Simulation summary

## MgZn2O3 (space group Cm)
DFT (PBE) results
relative energy vs. the Cmc21 ordering with 33% heteroatomic pairs: -1.288 meV/atom